Computed values

When PtNiCu<sub>2</sub>Al<sub>6</sub> (P3m1) is calculated with DFT (r2SCAN), the unit cell dimension a is 4.143 angstrom and the c lattice constant is 9.902 angstrom. When BaSrCa<sub>2</sub>Sb<sub>2</sub>O (100) (I4mm) (12.0 Å film) is calculated with DFT (r2SCAN), the average nearest-neighbor distance is 2.768 angstrom, the vertical distance between the film's topmost and bottommost nuclei is 9.861 angstrom and the shortest interatomic distance is 2.326 angstrom. We ran DFT (PBEsol) on a (110) surface slab of TiRhAs (about 8 Å thick (on the ordered crystal's own axes)) and found that its conduction band minimum below the vacuum level is 4.10 eV. We ran hybrid DFT (HSE06) on a neutral vanadium-on-Mn antisite defect in V<sub>2</sub>MoMn (P4/mmm) (32-atom cell, from the pure elements) (remark: doubtful: it includes the strain energy of another functional's geometry) and found that its formation enthalpy is -1.39 eV. We ran DFT (r2SCAN) on Ti<sub>2</sub>Ru<sub>3</sub>Al (101) (P4/mmm) (8.6 Å film) and found that its average nearest-neighbor distance is 2.505 angstrom, its vertical distance between the film's topmost and bottommost nuclei is 7.454 angstrom and its shortest interatomic distance is 2.401 angstrom. When Mg<sub>2</sub>Cu (010) (Fddd) (6.7 Å film) is calculated with DFT (PBEsol), the vacuum work function is 3.75 eV. When substitutional In on the Pt site (In<sub>Pt</sub>) in Pt<sub>3</sub>Al (Pm-3m) (1 in 24) is calculated with DFT (r2SCAN), the average DOS within approximately ±0.4 eV of the Fermi level is 0.475 states/eV per atom. When a neutral Ru-on-Co antisite defect (Ru<sub>Co</sub>) in SrRuCoAs<sub>2</sub> (I-4m2) (25-atom cell) is calculated with DFT (r2SCAN), the average outward breathing displacement of the defect's nearest neighbours is 0.052 angstrom and the maximum atomic displacement in the host lattice is 0.081 angstrom. When Ru2IrRhCo (C2/c) is calculated with DFT (PBEsol), the average distance d<sub>avg</sub> from Rh to the 12 nearest atoms is 2.663 angstrom and the average distance d<sub>avg</sub> from Ir to the 12 nearest atoms is 2.664 angstrom. We ran hybrid DFT (HSE06) on a neutral Nb-site vacancy (V<sub>Nb</sub>) (site 2 of 2) in TaNb<sub>4</sub>C<sub>5</sub> (R-3m) (40-atom cell, from the pure elements) (remark: doubtful: it includes the strain energy of another functional's geometry) and found that its formation enthalpy is 5.26 eV. We ran WC on K<sub>2</sub>MgGeS<sub>4</sub> (100) (C2) (3.5 Å film) and found that its ionization potential is 5.27 eV. We ran mBEEF on cadmium orthostannate (010) (C2/m) (8.2 Å film) and found that its conduction band minimum below the vacuum level is 4.80 eV. We ran hybrid DFT (HSE06) on a neutral Li-on-P antisite defect (Li<sub>P</sub>) (5-fold site) in LiAuP<sub>2</sub> (Cc) (32-atom cell, from the pure elements) (remark: doubtful: it includes the strain energy of another functional's geometry) and found that its formation enthalpy is 1.35 eV. When a neutral Sr-site vacancy (V<sub>Sr</sub>) (8-fold site) in Sr<sub>2</sub>As (I4/mmm) (30-atom cell, As-rich) is calculated with hybrid DFT (HSE06) (remark: doubtful: it includes the strain energy of another functional's geometry), the formation enthalpy is -1.81 eV. When the (100) surface of K3VO4 (I-42m) (11.1 Å film) is calculated with hybrid DFT (HSE06), the conduction band minimum below the vacuum level is 1.20 eV. When HfZr<sub>3</sub>WC<sub>5</sub> (R3m) is calculated with DFT (LDA), the average DOS within approximately ±0.4 eV of the Fermi level is 0.245 states/eV per atom. When YPdGa (Pnma) is calculated with hybrid DFT (HSE06), the average DOS within approximately ±0.4 eV of the Fermi level is 0.474 states/eV per atom. We ran DFT (PBEsol) on the (001) surface of ZnVO3 (P-1) (5.0 Å film) and found that its magnetization M is 0.20 μ_B/atom. When silicon dioxide (C2/m) is calculated with hybrid DFT (HSE06), the computed widest gap in the density of states around E<sub>F</sub> is 7.344 eV and the computed E<sub>LUMO</sub> − E<sub>HOMO</sub> is 7.344 eV. Experiment gives SiO2 (quartz, P3121) a band gap of 9.0 eV (approximate). We ran HSE12 on YTiGe (100) (I4/mmm) (6.0 Å film) and found that its vacuum work function is 3.72 eV. When GdTiO3 (Pnma) is calculated with PBEsol+DMFT, the largest paramagnetic-state d-shell local moment at long times is 0.668 Bohr magnetons, the highest instantaneous on-site magnetic moment of the d electrons is 1.349 Bohr magnetons and the quasiparticle mass enhancement 1/Z is 2.754. When substitutional Sb on the S site (Sb<sub>S</sub>) in GaSF (Pnnm) (1 in 8) is calculated with HSE06+D3, the computed widest gap in the density of states around E<sub>F</sub> is 1.398 eV, the computed E<sub>LUMO</sub> − E<sub>HOMO</sub> is 1.398 eV, the total magnetic moment per cell is 1 Bohr magnetons and the maximum spin magnetic moment on a single atom is 0.530 Bohr magnetons. We ran HSE12s on Sn<sub>5</sub>Se<sub>5</sub>S (100) (C2/m) (12.2 Å film) (remark: doubtful: it includes the strain energy of another functional's geometry) and found that its surface formation energy is 0.41 J/m^2. When Hf<sub>10</sub>MoGe<sub>5</sub> (Amm2) (far pair) is calculated with HISS (remark: doubtful: it includes the strain energy of another functional's geometry), the pair binding energy (negative = bound) is 0.462 eV.